Compound	Space group	Theory	Density of states within about 0.2 eV of the Fermi energy [states/eV per atom]	Mean magnitude of the group velocity on the Fermi surface [10⁵ m/s]	Spin polarization P close to the Fermi level [%]	Largest single-site spin moment (m_max) [Bohr magnetons]
MnCuAl2 intermetallic	P4/mmm	PW91	0.414	4.582	-4.40	2.184